Within an optimally tuned hybrid (PBE-based), NdGaTe2 [P21/m] (remark: 4f levels left out) is found to have a theoretical Eg,dir − Eg,fund (OT hybrid functional) of 0.07 eV, a tuned short-range Hartree–Fock exchange fraction of 23.0 % and a ⟨r²⟩ − ⟨r⟩² of the Wannier function used for tuning of 7.44 Å².
Zr₄MgC₃ [R3̄m, #166] was studied in r²SCAN, where its particle elongation (Gibbs–Wulff construction) equals 1, its ECS flatness equals 1.41, its fractional area of the dominant set of symmetry-equivalent faces on the Wulff polyhedron equals 45.9 %, its average surface energy of the equilibrium crystal shape equals 1.62 J m⁻², its formation energy at a particle size of 5 nm equals -0.575 eV atom⁻¹ and its particle sphericity from the Wulff construction equals 0.87.
Within r²SCAN, the (111) Cd₃CoTh₃ surface [Fd3̄m, #227] (remark: on the ThCd side of (111), next to Th) is found to have an energy of dissociatively adsorbed H₂ with adjacent fragments, using the r²SCAN functional of -1.40 eV.
In₂MgCu₂S₅ [C222₁, #20] was studied in r2SCAN+rVV10, where its D_calc equals 4.23 g/cc, its energy above the lowest-energy combination of other phases equals 19 meV/atom and its atomization energy per atom equals 3.90 eV atom⁻¹.
A neutral oxygen vacancy defect in barium tellurate [P2₁/c, #14] was studied in r²SCAN, where its ΔM_tot per vacancy equals 0.00 μ_B.
Y2SeS [R3m] was studied in r²SCAN, where its E_form equals -2.06 eV atom⁻¹.
Ca₃GeO [Pnma, #62] was studied in r2SCAN+rVV10, where its D_calc equals 3.36 g/cc, its energy above the lowest-energy combination of other phases equals -26 meV/atom and its atomization energy per atom equals 4.49 eV atom⁻¹.
CaSb2O4 [C2/m] was studied in r2SCAN+rVV10, where its D_calc equals 5.03 g/cc, its energy above the lowest-energy combination of other phases equals 13 meV/atom and its atomization energy per atom equals 4.78 eV atom⁻¹.
Within HSE06, wolframite-type ScNbO4 [P2/c] is found to have a net magnetic moment μ of 0.00 Bohr magnetons per atom.
Within r2SCAN+rVV10, CdGa4Bi4S [R3m] is found to have a D_calc of 6.92 g/cc, an energy above the lowest-energy combination of other phases of 23 meV/atom, an atomization energy per atom of 2.81 eV atom⁻¹ and a density of states at the Fermi level of 0.02 per eV per atom.
Within r2SCAN+rVV10, stannite copper zinc germanium sulfide [I4̄2m, #121] is found to have a modulus of rigidity of 37 GPa and an elastic modulus of 96 GPa.
Interstitial Mg in CdIn4As4Se [R3m] was studied in a hydrogen-like model (on r2SCAN+rVV10's band mass) (remark: a hydrogen-like estimate), where its donor energy level below the bottom of the conduction band equals 0.00 eV and its deepest defect transition level, from the nearer of the VBM and CBM equals 0.02 eV.
Cd₂TeSe [I4̄2d, #122] was studied in a fit to the RPA's screening (on r2SCAN's bands), where its screening wave vector equals 1.15 Å⁻¹.
A neutral Ga vacancy in Ga2Te5 [I4/m] (Ga-rich) was studied in r2SCAN+rVV10, where its E_form equals 2.87 eV.
Within r2SCAN+rVV10, Cd₅Se₄S [P3m1, #156] is found to have a bulk elastic modulus of 55 GPa.
Within r2SCAN+rVV10, Na₆Zn₄O₈ [P1̄, #2] is found to have an average surface energy of the equilibrium crystal shape of 0.71 J m⁻², a fractional area of the dominant set of symmetry-equivalent faces on the Wulff polyhedron of 21 %, an ECS flatness of 1.1, a particle elongation (Gibbs–Wulff construction) of 1.255, a particle sphericity from the Wulff construction of 0.91 and a formation energy at a particle size of 5 nm of -1.380 eV atom⁻¹.
TaNbO4 [I41] was studied in r²SCAN, where its V/N equals 11.8 Å³/atom.
Within r²SCAN, Li2HgSiO4 [Pmn21] is found to have a net magnetic moment μ of 0.00 Bohr magnetons per atom.
Within r2SCAN+rVV10, PtBa₄ [P2/m, #10] is found to have a V/N of 52.4 Å³/atom.
SnGe₄Te₄Se [R3m, #160] (temperature: 1100, phases: melt) was studied in r2SCAN+rVV10, where its mass density ρ of the liquid phase at 1100 K from first-principles MD equals 5.10 g/cc, its atomic diffusivity D_avg (melt, 1100 K, AIMD) equals 3.2 10⁻⁵ cm²/s and its liquid-phase Fermi-level density of states N(EF) at 1100 K from first-principles MD equals 0.37 per eV and atom.
Ba₃RhC₃N₃ [P6₃/m, #176] was studied in the study of doping limits (r2SCAN+rVV10, against HSE06's band edges), where its p-type doping limit above the VBM equals -0.19 eV.
Within r2SCAN+D4, tetradymite (Bi14Te13S8) [R-3] is found to have a modulus of rigidity of 16 GPa and an elastic modulus of 41 GPa.
Sn₃Ni₂La₃ [Cmcm, #63] was studied in r²SCAN, where its theoretical electronic band gap equals 0.00 eV.
A neutral molybdenum vacancy defect in MoGaO₃ [C2/c, #15] (Mo-rich chemical potentials) was studied in r2SCAN+U, where its E_form equals 3.07 eV.